Computed values

Nb2Mn3Ir [P6_3/mmc] was studied in r²SCAN, where its field gradient Vzz (Ir) equals -6.62 ×10²¹ V/m², its field gradient's asymmetry (Ir) equals 0.07, its quadrupole coupling size (Ir) equals 131 MHz and its highest NQR line (Ir) equals 65.4 MHz.
Within r²SCAN, Zr2Au [C2/m] is found to have a field gradient Vzz (Au) of -19.8 ×10²¹ V/m², a field gradient's asymmetry (Au) of 0.70, a quadrupole coupling size (Au) of 262 MHz and a highest NQR line (Au) of 141 MHz.
AuGe(PO4)2 [C2/m] was studied in r²SCAN, where its field gradient Vzz (Au) equals 14.2 ×10²¹ V/m², its field gradient's asymmetry (Au) equals 0.19, its quadrupole coupling size (Au) equals 187 MHz and its highest NQR line (Au) equals 94.3 MHz.
Within r²SCAN, Y4AuSeS2 [P2/m] is found to have a field gradient Vzz (Au) of 22.4 ×10²¹ V/m², a field gradient's asymmetry (Au) of 0.84, a quadrupole coupling size (Au) of 296 MHz and a highest NQR line (Au) of 165 MHz.
Within r²SCAN, AuSn2P [R-3m] is found to have a field gradient Vzz (Au) of -11.9 ×10²¹ V/m², a field gradient's asymmetry (Au) of 0.00, a quadrupole coupling size (Au) of 157 MHz and a highest NQR line (Au) of 78.6 MHz.
Within r²SCAN, VNi4Pt [P2_1/m] is found to have a field gradient Vzz (Pt) of -11.5 ×10²¹ V/m² and a field gradient's asymmetry (Pt) of 0.64.
La4PtAl [P21/m] was studied in r²SCAN, where its field gradient Vzz (Pt) equals -27.1 ×10²¹ V/m² and its field gradient's asymmetry (Pt) equals 0.80.
Mg5Pt4Au [P4/mmm] was studied in r²SCAN, where its field gradient Vzz (Au) equals 10.1 ×10²¹ V/m², its field gradient's asymmetry (Au) equals 0.00, its quadrupole coupling size (Au) equals 133 MHz and its highest NQR line (Au) equals 66.5 MHz.
Ca5Pt2Sb [I4/mcm] was studied in r²SCAN, where its field gradient Vzz (Pt) equals -15.3 ×10²¹ V/m² and its field gradient's asymmetry (Pt) equals 0.78.
Within r²SCAN, Pb2CdOsO6 [P21/c] is found to have a field gradient Vzz (Os) of -3.44 ×10²¹ V/m² and a field gradient's asymmetry (Os) of 0.86.
Ba8IrPt3 [R-3m] was studied in r2SCAN+rVV10, where its field gradient Vzz (Ir) equals -2.63 ×10²¹ V/m², its field gradient's asymmetry (Ir) equals 0.00, its quadrupole coupling size (Ir) equals 51.9 MHz, its highest NQR line (Ir) equals 25.9 MHz, its field gradient Vzz (Pt) equals -5.26 ×10²¹ V/m² and its field gradient's asymmetry (Pt) equals 0.27.
Within r²SCAN, Mg4IrCu [I422] is found to have a field gradient Vzz (Ir) of -22.1 ×10²¹ V/m² and a field gradient's asymmetry (Ir) of 0.00.